First-principles data

Crystal & Case & Functional & Remark & O-H distance at the transition state (a bond that the reaction forms) [Å] & O-H distance at the transition state (a bond that the reaction breaks) [Å] & O-Ge distance at the transition state (a bond that the reaction breaks, shorter of two) [Å] & O-Ge distance at the transition state (a bond that the reaction breaks, longer of two) [Å] & Lower bound on the transition state's imaginary frequency [cm-1] \\
\hline
bare rutile GeO2(110) & etch step *OH + *OH → *O + H2O(g) (H2O forming from OH and a neighbouring OH; once the site has reacted with 2 HF), 1.07 nm² cell & r2SCAN+rVV10 & sensitive to the slab's thickness & 1.27 & 1.23 & 1.94 & 2.83 & 1374 \\